Computed values

| Crystal | Space group | Case | Method | Remark | Result |
|---|---|---|---|---|---|
| Al(C2H5)2* → Al(C2H5)* + C2H5* on Al-terminated θ-CuAl2(001) | - | - | RPBE//rev-vdW-DF2 | - | activation energy from the adsorbed reactant 0.04 eV |
| a-Si3N4 surface bearing 4.3 NH2 groups and 4.3 NH groups per nm² | - | reaction C6H4N3* + H2 → benzotriazole + H* at a full inhibitor layer of benzotriazole (bound by benzotriazole + NH2* → C6H4N3* + NH3; 3.4 per nm²), 1.16 nm² cell, gas at 10 Pa | transition-state theory on r²SCAN+rVV10 | this method missed its lab check on layers' densities and losses; its edge-sharing tetrahedra may be unusually reactive; one patch of a glass that a learned potential made; the slab has a lower form | log10 k in s⁻¹ for the product desorption step at 250 °C 9.1; log10 of the probability of reaction per gas-surface collision at 250 °C -25.1 |
| diamond cubic Si | #227 | Sn–H complex (Sn_Si–H_i), charge -1 | r²SCAN | such values missed their lab check; one k-point can split like atoms by about 0.3 eV; the frozen core may make Si's shifts 10 to 20% too large | initial-state shift in Si 2p core-electron binding energy (ΔCEBE) from its perfect-crystal value, for a single atom 0.5 Å from the defect center -0.50 eV; initial-state Si 2p BE shift vs. the perfect crystal (avg. of 3 atoms, 2.5 Å from defect center) -0.48 eV; initial-state Si 2p BE shift vs. the perfect crystal (avg. of 3 atoms, 3.9 Å from defect center) -0.34 eV; initial-state Si 2p BE shift vs. the perfect crystal (avg. of 3 atoms, 4.0 Å from defect center) -0.43 eV; initial-state Si 2p BE shift vs. the perfect crystal (avg. of 3 atoms, 4.5 Å from defect center) -0.24 eV; initial-state shift in Si 2p core-electron binding energy (ΔCEBE) from its perfect-crystal value, for a single atom 4.6 Å from the defect center -0.26 eV |
| complex of an O vacancy with extra H and F near the SiO2/InGaZnO4 interface (both amorphous, model 2) | - | 1.2 Å into the amorphous InGaZnO4 from interface 1 | HSE06 | one site in one model | M_tot (spin) for charge state +2 0.00 Bohr magnetons |
| α-AlF3(01-12) with one extra AlF3 formula unit | - | reaction Al* + 3 F* + 3 Zn(C2H5)2(g) → Al(C2H5)3(g) + 3 ZnF(C2H5)(g) at the added Al atom (originally bonded to 5 F), 1.92 nm² cell | r²SCAN+rVV10 | this method missed its lab check on which materials etch | overall energy of reaction per atom etched 5.82 eV |
| α-quartz SiO2 | #154 | C–Ge complex (CO–GeSi), charge -2, C1 symmetry | RPBE at r²SCAN's lattice | - | average C–Si bond length over 2 bonds to the defect C 1.774 angstrom |
| bare Ru(0001) | - | C atom (bonded to 3 H and S) of intact adsorbed MeSO3H, coverage 0.99 per nm² | RPBE ΔSCF on r²SCAN+rVV10 geometries | not checked against measurements; at best metastable, as a reacted form is lower; the hole is probably overscreened in this small cell; a charge-transfer final state, so the main line may lie higher | core-level C 1s binding-energy shift (relative to C bonded to 3 H and S in gaseous MeSO3H, after adding the adsorbate-free surface's work function) -0.30 eV |
| TS for gas-phase activation of SiH2Cl2 by CuCl via oxidative addition to form Cu(SiH2Cl)Cl2 | - | triplet path | ωB97X-D3(BJ) | - | interatomic distance R(Si-Cl) of the cleaving bond 2.15 angstrom; Si–Cl Mayer BO (bond being broken) 0.88; interatomic distance R(Cu-Si) of the incipient bond 2.70 angstrom; Mayer bond order between the bond-forming Cu and Si atoms 0.43; interatomic distance R(Cu-Cl) of the incipient bond 2.42 angstrom; Mayer bond order between the bond-forming Cu and Cl atoms 0.40 |
| AlCl2F* dissociation to AlClF* + Cl* on the RhAl(110) surface exposing both Al and Rh | - | - | RPBE//rev-vdW-DF2 | this method puts whole depositions too far uphill | reaction energy with each species adsorbed separately -0.06 eV |
| non-crystalline In–Ga–Zn oxide with [In]:[Ga]:[Zn] = 4:2:3 | - | Ga atom (bonded to 4 O; 3.68 Å from the defect) at an O vacancy (charge +2; the missing O was bonded to 2 In and 1 Ga; nearest metals In at 2.3 Å, In at 2.3 Å, Ga at 2.4 Å, Zn at 2.6 Å and Zn at 3.4 Å) | r²SCAN | not checked against measurements; a learned potential made the glass; without the cell's charged background, about 0.2 eV higher per unit of positive charge; with the core hole its sign may differ | initial-state Ga 1s core-level shift (CLS) from the mean Ga binding energy in the defect-free film 0.29 eV; Ga 1s binding energy shift in the initial-state approximation, relative to the same atom without the defect 0.10 eV |
| rhombohedral GeTe | - | substitutional Mo on the Ge site (MoGe) | HSE06 | - | nearest-neighbor Mo-Te distance (charge state +1) 2.82 angstrom; off-center displacement of Mo (charge state +1) 0.31 angstrom; nearest-neighbor Mo-Te distance (charge state 0) 2.85 angstrom; off-center displacement of Mo (charge state 0) 0.27 angstrom |
| bare tungsten(110) | - | reaction HfCp2Me2 → C12H15Hf* + H* (by C-H scission; HfCp2Me2 = bis(cyclopentadienyl)dimethylhafnium), 1.13 nm² cell, gas at 10 Pa | transition-state theory on r²SCAN+rVV10 | this method missed its lab check on sticking probabilities; a higher saddle may lie on the way; a lower path may exist; with estimated vibrations | log10 of the probability of reaction per gas-surface collision at 250 °C 0.0 |
| PtSi(011) surface reaction cyclo[CH(CH3)CH2CH2CH2CH2]* → cyclo[C(CH3)CH2CH2CH2CH2]* + H* (silicon termination, unit cell with b < a < c) | - | - | RPBE//rev-vdW-DF2 | further bonds break past the saddle | transition-state energy referenced to the vapour-phase reactant 1.30 eV |
| aqueous reaction of H2SO4 with SiF3–NHSiH3 (a molecular model of silicon nitride) to cleave the Si–N linkage | - | 3 further explicit waters, etchant at 1 mol/L, its parts already together, associative path | PBE0-D3(BJ)/SMD//B3LYP-D4 | this method missed its lab check; rough, as its top isn't a saddle; ωB97M-V's Si-N barriers are far below those from measured etch rates | ΔG‡ at 25 °C (maximum rise in G from the reactants or any prior on- or off-path minimum) 43.8 kJ/mol; log10(k_Eyring/s⁻¹) per bond at 25 °C with 1 mol/L pre-associated etchant 5.1 |
| Cr + Zn system (two neutral atoms in free space) | - | lowest electronic state found, head-on collision, by centre-of-mass energy | scalar-relativistic LDA | not checked against measurements | r_min at 1000 eV 0.525 angstrom; r_min at 3000 eV 0.3693 angstrom |
| aqueous-phase Si–N bond cleavage by H2O in the silicon nitride model cluster Si(OH)3-NH2 | - | no further explicit waters, etchant at 1 mol/L, associative path | ωB97M-V/SMD//B3LYP-D4 | this method missed its lab check | reactant complex (RC) electronic energy relative to infinitely separated reactants -17.8 kJ/mol; electronic energy of the first transition state (Si–O bond formation with hydrogen transfer) with respect to the isolated reactants 59.2 kJ/mol; ΔEel(separated reactants → intermediate adduct) -62.6 kJ/mol; Eel(TS2, Si–N cleavage) − Eel(separated reactants) -36.9 kJ/mol; electronic energy of the post-reaction complex with respect to the separated reactants -69.0 kJ/mol |
| the reaction MoO2(NH3)Cl* → MoO2(NH3)* + Cl* on Mo/N-terminated β-Mo2N(001) | - | - | RPBE//rev-vdW-DF2 | the barrier may be too low, as DFT didn't follow the whole path | activation energy from the adsorbed reactant 0.44 eV |
| amorphous InZnO_x (In/Zn = 1/3) | - | Zn atom (bonded to 4 O; 2.96 Å from the defect) at interstitial H (charge -1; as H on metal; nearest metals Zn at 1.8 Å, Zn at 1.9 Å, In at 2.1 Å, Zn at 2.9 Å and Zn at 3.0 Å) | LAK on r²SCAN geometries | such values missed their lab check; a learned potential made the glass; usually not the lowest form at this charge | ⁶⁷Zn quadrupole coupling C_Q (eQV_zz/h) -27.1 MHz |
| the aqueous conversion of [Mn(C3H4N2)(H2O)5]²⁺ (octahedral, sextet, ligand bound by 1 ring N, protonated at ring N) to [Mn(C3H4N2)(H2O)4]²⁺ (trigonal bipyramidal, sextet, ligand bound by 1 ring N, protonated at ring N) | - | balanced by liquid water; ligand, in any protonation state: pyrazole | r²SCAN-D4/SMD//B3LYP-D4 with no outer waters | not checked against measurements | ΔG°(25 °C) 18.6 kJ/mol |
| the gas-phase dissociative ionization e⁻ + IrCp(CO)(py) → Ir(CO)(py)⁺ + Cp + 2 e⁻ | - | py: pyridine | B2GP-PLYP-D3(BJ)//ωB97X-D3(BJ) | not checked against measurements | reaction threshold energy from thermochemistry at 0 K 10.57 eV |
| ZnO | #186 | Na interstitial at the (10-10) IDB* inversion domain boundary, charge +1 | PBEsol on r²SCAN geometries | not checked against measurements | segregation energy at the lowest-energy site in the fault (negative = bound) -0.765 eV |
| Al3Y | #194 | Al vacancy (VAl) | PBEsol + dilute-defect thermodynamics | not checked against measurements | effective E_f of the defect in stoichiometric material at low T 1.56 eV |
| fragmentation of adsorbed Al(C2H5)2 into Al(C2H5) and C2H5 adspecies on Al-terminated Al3Ta(110) | - | - | optB88-vdW//rev-vdW-DF2 | this method puts whole depositions too far uphill | reaction energy with each species adsorbed separately 0.23 eV |
| bare monoclinic WO3(001) | - | ordered monolayer of the phosphonic acid C12H24F3O3P (R-PO(OH)2 → RPO3H* + H*, R = 12,12,12-trifluorododecyl, H* on a surface anion) | r²SCAN+rVV10 on rev-vdW-DF2 geometries | this kind of calculation missed its lab check; at one density or more, protons moved, so the layer isn't quite the equation's product | molecular surface concentration (1.84 or 3.69, whichever has the lower energy per molecule) 3.69 molecules/nm² |